Computed values

In3PSb2 (Cm)
functional: r²SCAN
calculated gap between the highest occupied and lowest unoccupied levels: 0.062 eV

ordered HfS0.25Se1.5Te0.25 (Pm), chlorine at the selenium position (site 4 of 6), 1 in 12
functional: optB88-vdW
calculated gap between the highest occupied and lowest unoccupied levels: 0.000 eV

ordered Sn0.25Ge0.625Si0.125 (P3m1)
functional: PBE+D3(BJ)
calculated gap between the highest occupied and lowest unoccupied levels: 0.000 eV

InGa2Al3As6 (indium gallium aluminum arsenide) (Pm), neutral arsenic vacancy (site 5 of 6), 24-atom cell
functional: GGA-PBE
calculated gap between the highest occupied and lowest unoccupied levels: 0.000 eV